Calculated properties

Formula; Symmetry; Case; Theory; Remark; Result
zinc-blende InP; F-43m; vacancy of In, net spin 2 μB at charge -1 and 1 μB at charge -2; HISS; "the same atoms are lower as another defect; the spin is unsure"; "mass-weighted displacement ΔQ between the charge states (-1/-2) 4.81 amu^½ Å; largest displacement of an atom between the charge states (-1/-2) 0.46 Å"
oxygen vacancy (V_O) close to the interface between amorphous SiO2 and amorphous InGaZnO4; -; at a depth of 4.3 Å in amorphous InGaZnO4 from interface 2, 4-fold coordinated by Zn; HSE06 hybrid DFT; "one site in one model; one charge is only metastable; the glass itself may hold the carrier; a nearby site is lower; a lower state of another sort isn't counted; includes a wider rearrangement of the stack; not converged with the cell's size; a lower structure may be missing; this method missed its lab check; includes rebonding"; mass-weighted displacement ΔQ between the charge states (+2/0) 21.5 amu^½ Å
quartz (SiO2); P3221; tellurium at the oxygen position (Te_{O}), spin state with total moment 1 μB for defect charge +3 and 2 μB for defect charge +2; HISS; "it has rearranged away from the named sites; an unsure charge correction"; "mass-weighted displacement ΔQ between the charge states (+3/+2) 8.28 amu^½ Å; largest displacement of an atom between the charge states (+3/+2) 0.59 Å"
β-Si3N4; P63/m; interstitial Ag, net spin 1 μB at charge 0 and 0 μB at charge -1; r2SCAN meta-GGA; -; "mass-weighted displacement ΔQ between the charge states (0/-1) 1.63 amu^½ Å; largest displacement of an atom between the charge states (0/-1) 0.19 Å"
monoclinic HfO2; -; palladium at the hafnium position (Pd_{Hf}), spin state with total moment 1 μB for defect charge -3 and 0 μB for defect charge -4; HISS; it has rearranged away from the named sites; "mass-weighted displacement ΔQ between the charge states (-3/-4) 12.74 amu^½ Å; largest displacement of an atom between the charge states (-3/-4) 1.08 Å"
diamond-cubic Ge; Fd-3m; C on Ge's site next to a vacancy of Ge, net spin 1 μB at charge -1 and 2 μB at charge -2; DD-r2SCAN; "the spin is unsure; depends on the cell's size"; "mass-weighted displacement ΔQ between the charge states (-1/-2) 2.09 amu^½ Å; largest displacement of an atom between the charge states (-1/-2) 0.10 Å"
wurtzite GaN; -; gallium–nitrogen divacancy (V_{Ga}–V_{N}), spin state with total moment 0 μB for defect charge 0 and 1 μB for defect charge -1; DD-r2SCAN; -; "mass-weighted displacement ΔQ between the charge states (0/-1) 8.15 amu^½ Å; largest displacement of an atom between the charge states (0/-1) 0.56 Å"
zinc blende SiGe; -; iron interstitial (Fe_{i}), alloy with ordered site occupancy, spin-only moment 3 μ_B at charge state +1, 2 μ_B at charge state 0; DD-r2SCAN; -; "mass-weighted displacement ΔQ between the charge states (+1/0) 1.55 amu^½ Å; largest displacement of an atom between the charge states (+1/0) 0.12 Å"
Si-I; -; copper on a lattice site (Cu_{Si}), spin state with total moment 1 μB for defect charge 0 and 0 μB for defect charge -1; HSE06 hybrid DFT; the spin is unsure; "mass-weighted displacement ΔQ between the charge states (0/-1) 2.96 amu^½ Å; largest displacement of an atom between the charge states (0/-1) 0.18 Å"
interstitial H near the interface of SiO2 on Si(110); -; 1.5 Å into the Si from interface 1, bonded to 2 Si at charge +1, bonded to 1 Si at charge -1; HSE06 hybrid DFT; "one site in one model; its depth differs with its charge; this method missed its lab check; includes rebonding"; mass-weighted displacement ΔQ between the charge states (+1/-1) 5.0 amu^½ Å
4H-SiC; -; pair made of chlorine at the carbon position and a carbon-site vacancy (Cl_{C}–V_{C}), h-site C next to h-site C, N↑ − N↓ equivalent to 1 μB with defect charge 0 and 0 μB with defect charge -1; HISS; -; "mass-weighted displacement ΔQ between the charge states (0/-1) 1.05 amu^½ Å; largest displacement of an atom between the charge states (0/-1) 0.13 Å"
an O vacancy near the interface of amorphous Al2O3 on β-Ga2O3(-201); -; 3.4 Å into the amorphous Al2O3 from interface 2, at a site bonded to 3 Al; HSE06 hybrid DFT; "one site in one model; one charge is only metastable; a nearby site is lower; a lower state of another sort isn't counted; a lower structure may be missing; this method missed its lab check; includes rebonding"; mass-weighted displacement ΔQ between the charge states (+2/0) 10.0 amu^½ Å
2H-AlN; -; germanium at the nitrogen position (Ge_{N}), spin state with total moment 2 μB for defect charge +3 and 3 μB for defect charge +2; DD-r2SCAN; one charge is never the lowest (negative U); "mass-weighted displacement ΔQ between the charge states (+3/+2) 5.81 amu^½ Å; largest displacement of an atom between the charge states (+3/+2) 0.62 Å"
monoclinic ZrO2; -; sulfur at the oxygen position (S_{O}), oxygen site having 3 zirconium neighbours, mean distance 2.09 Å, excess of spin-up over spin-down worth 0 μB at charge +6 and 1 μB at charge +5, charge +6 relaxed to a metastable form; DD-r2SCAN; "it has rearranged away from the named sites; one charge is never the lowest (negative U); an unsure charge correction"; "mass-weighted displacement ΔQ between the charge states (+6/+5) 10.33 amu^½ Å; largest displacement of an atom between the charge states (+6/+5) 2.03 Å"
α-Al2O3; R-3c; P on Al's site, net spin 0 μB at charge +2 and 1 μB at charge +1; DD-r2SCAN; one charge is never the lowest (negative U); "mass-weighted displacement ΔQ between the charge states (+2/+1) 3.46 amu^½ Å; largest displacement of an atom between the charge states (+2/+1) 0.38 Å"
oxygen vacancy (V_O) close to the interface between amorphous Al2O3 and amorphous InGaZn4O7; -; interface 1, depth 0.7 Å into a-Al2O3, CN(Al) = 2, CN(Zn) = 1; HSE06 hybrid DFT; "one site in one model; one charge is only metastable; includes a wider rearrangement of the stack; not converged with the cell's size; a lower structure may be missing; this method missed its lab check; includes rebonding"; mass-weighted displacement ΔQ between the charge states (+2/0) 14.4 amu^½ Å
InGaZnO4; P2/m; zinc-site vacancy (V_{Zn}), ordered cations, spin moment of 1 μB in the -1 charge state and 0 μB in the -2 charge state; r2SCAN meta-GGA; one charge is never the lowest (negative U); "mass-weighted displacement ΔQ between the charge states (-1/-2) 1.01 amu^½ Å; largest displacement of an atom between the charge states (-1/-2) 0.06 Å"
3C-GaP; -; ruthenium at the gallium position (Ru_{Ga}), spin state with total moment 2 μB for defect charge -1 and 3 μB for defect charge -2; DD-r2SCAN; the spin is unsure; "mass-weighted displacement ΔQ between the charge states (-1/-2) 1.86 amu^½ Å; largest displacement of an atom between the charge states (-1/-2) 0.11 Å"
an O vacancy near the interface of amorphous Al2O3 on amorphous InGaZnO4; -; 4.3 Å into the amorphous Al2O3 from interface 1, at a site bonded to 4 Al; HSE06 hybrid DFT; "one site in one model; one charge is only metastable; includes a wider rearrangement of the stack; a lower structure may be missing; this method missed its lab check; includes rebonding"; mass-weighted displacement ΔQ between the charge states (+2/0) 16.2 amu^½ Å
C_Si near the 4H-SiC(1-100)/SiO2 interface; -; 2.8 Å past interface 1 into 4H-SiC, position bonded to 4 carbon atoms; HSE06 hybrid DFT; "one site in one model; one charge is only metastable; not converged with the cell's size; this method missed its lab check; includes rebonding"; mass-weighted displacement ΔQ between the charge states (0/-2) 6.4 amu^½ Å
MgO; Fm-3m; P on O's site, net spin 1 μB at charge 0 and 0 μB at charge -1; DD-r2SCAN; -; "mass-weighted displacement ΔQ between the charge states (0/-1) 1.33 amu^½ Å; largest displacement of an atom between the charge states (0/-1) 0.08 Å"
C; Fd-3m; Hf on C's site, net spin 1 μB at charge +1 and 0 μB at charge 0; r2SCAN meta-GGA; -; "mass-weighted displacement ΔQ between the charge states (+1/0) 1.57 amu^½ Å; largest displacement of an atom between the charge states (+1/0) 0.11 Å"
interstitial O near the a-HfO2/a-In3GaZn2O8 interface; -; 5.8 Å into the amorphous In3GaZn2O8 from interface 2, bonded to 1 O at charge +2, bonded to 1 Ga + 2 In + 1 Zn at charge -2; HSE06 hybrid DFT; "one site in one model; the glass itself may hold the carrier; the defect moves or rebonds away from this site; not converged with the cell's size; this method missed its lab check; includes rebonding"; mass-weighted displacement ΔQ between the charge states (0/-2) 14.8 amu^½ Å
N vacancy near the interface of a Si3N4 layer on the polar faces of Al0.25Ga0.75N; -; depth 3.3 Å in Al0.25Ga0.75N, interface 2 = N-polar (000-1) Al0.25Ga0.75N meeting Si3N4, 1 Al + 3 Ga nearest neighbours; HSE06 hybrid DFT; "one site in one model; not converged with the cell's size; this method missed its lab check; includes rebonding"; mass-weighted displacement ΔQ between the charge states (+3/+1) 10.1 amu^½ Å